With LDA, we obtain for AlGaAsSb (space group R3m) an elastic tensor component C44 of 32.53 GPa.
With LDA, we obtain for B2 YMg (space group Pm-3m) a density of electronic states g(E) within roughly 0.2 eV on either side of the Fermi level of 1.219 states/eV per atom and a mean carrier speed at the Fermi energy of 2.936 10⁵ m/s.
With r²SCAN, we obtain for TaHfC2 (space group Pm) a V/N of 11.7 Å³ per atom.
With PBE, we obtain for NiPt8Fe7 (space group Cmmm) (remark: doubtful: it includes the strain energy of another functional's geometry) a ΔEf of -0.21 eV/atom.
With GW (G0W0@PBEsol), we obtain for HfSSe (space group P3m1) a computed minimum direct band gap of 2.375 eV.
Calculations on HfSc2BaO6 (space group R32) with MACE-MPA-0 (machine-learned potential) (remark: without LO-TO splitting) yield a highest optical phonon frequency at Γ of 709 cm⁻¹.
With PBE+D3(BJ), we obtain for ordered Ga0.5In0.5As (space group P-4m2) (lattice fixed to that of GaInP2) a computed bandgap of 0.53 eV. As measured, unstrained Ga0.5In0.5As (alloy, F-43m) has a band gap of 0.81 eV.
Calculations on ordered InSb0.25P0.75 (space group P-43m) (biaxially strained by +0.8% in the (001) plane) with LDA yield a V/N of 27.1 Å³ per atom.